First-principles data

We ran LDA on the Mo-Rh-Cu compound MoRh$_{2}$Cu [Pmmm] (remark: doubtful: it includes the strain energy of another functional's geometry) and found that its enthalpy of formation is -0.11 eV atom⁻¹.